| formula | system | functional | remark | energy of the polarization-reversed state with respect to the starting state, for a fixed dopant arrangement [meV per formula unit] | c-axis spontaneous polarization, half the polarization change on switching [μC cm⁻²] |
|---|---|---|---|---|---|
| HfO2 (polar orthorhombic, No. 29) doped with Sc and V on 6.25% and 6.25% of the cation sites respectively | stress-free, one quasi-random Hf28Sc2V2O64 cell, uniform polarization reversal with the polar and spacer layers swapping roles | r2SCAN | not checked against measurements | -4.2 | 41.5 |
| HfO2:(La,H) in the polar Pca2₁ phase, 3.12% cation-site La and 1.56% anion-site H | stress-free, one quasi-random Hf31LaO63H cell, uniform polarization reversal with the polar and spacer layers swapping roles | r2SCAN+rVV10 | not checked against measurements | 15.6 | 52.2 |
| lanthanum- and yttrium-doped Pca2_1 HfO2 with the two dopants on 3.12% and 3.12% of the cation sites respectively and 1.56% of the O sites vacant for charge compensation | stress-free, one quasi-random Hf30LaYO63 cell, uniform polarization reversal with the polar and spacer layers swapping roles | r2SCAN | not checked against measurements | 16.4 | 46.4 |
| Hf0.5Zr0.5O2 (polar orthorhombic, No. 29) doped with Ge and Ce on 6.25% and 6.25% of the cation sites respectively | stress-free, one quasi-random Hf14Zr14Ge2Ce2O64 cell, uniform polarization reversal through the tetragonal structure | PBEsol | not checked against measurements | -7.5 | 42.5 |
| polar orthorhombic (Pca21) Hf0.5Zr0.5O2 with Si on 3.12% of the cation sites and Ce on 3.12% of the cation sites | stress-free, one quasi-random Hf15Zr15SiCeO64 cell, uniform polarization reversal with the polar and spacer layers swapping roles | r2SCAN+rVV10 | not checked against measurements | 6.7 | 49.0 |